First-principles data

Within PBEsol, Zn<sub>5</sub>MgTe<sub>6</sub> (space group No. 156) (+1.6% biaxial strain in (10-10), no Poisson relaxation) (remark: without LO-TO splitting) is found to have a highest zone-center phonon frequency of 273 cm-1. Within DD-RSH-CAM, AlAgS<sub>2</sub> (space group No. 156) is found to have a calculated smallest direct gap of 3.215 eV. As measured, AlAgS2 (chalcopyrite, I-42d) has a band gap of 3.13 eV. HfBa<sub>2</sub>S<sub>2</sub>Se<sub>2</sub> (space group No. 139) (-1.2% equibiaxial strain in (001)) was studied in rVV10+SOC, where its energy relative to the unstrained cell equals 3.761 meV/atom and its mean in-plane stress, positive in tension equals -1.771 GPa. Tl4Bi (space group P-3m1) was studied in PET-OMat-S (machine-learned potential), where its bulk modulus equals 30 GPa. AgSbF4 (space group P4/mmm) was studied in r2SCAN, where its mean electron effective mass equals 0.50 m_e. Within HSE06+D3(BJ), WMoTa<sub>2</sub>S<sub>8</sub> (space group No. 1) (remark: doubtful: the cells may differ in a second way, such as a distortion that only some of them made, so their differences needn't come from the stated change) is found to have a calculated band gap of 0.3 eV. Al5As2Sb3 (space group I-4m2) was studied in HSE06, where its calculated smallest direct gap equals 1.419 eV. Cu<sub>3</sub>YB<sub>2</sub> (space group No. 191) was studied in r2SCAN, where its volume equals 12 Å³/atom.